{"compound": "Ni(111) at zero adsorbate coverage", "system": "etch step NF3(g) → 2 F (each on 3 Ni) + NF (on 3 Ni) (NF3 breaking its N-F bond), 0.83 nm² supercell", "method": "rev-vdW-DF2//r²SCAN+rVV10", "remark": "not checked against measurements", "adsorption energy of the unreacted molecule (negative = exothermic) [eV]": -0.26, "reaction energy relative to the separated reactants [eV]": -4.94}